First-principles data

trigonal Sr$_3$AlTi$_2$O$_9$ (P-3m1) | DFT (r2SCAN) | rigidity modulus 111 GPa | elastic modulus (E) 277 GPa | transverse contraction ratio 0.24 | ρ$_{calc}$ 5.05 g/cm³ | bulk modulus B 180 GPa | universal anisotropy index (5G_V/G$_R$ + K$_V$/K$_R$ − 6) 0.02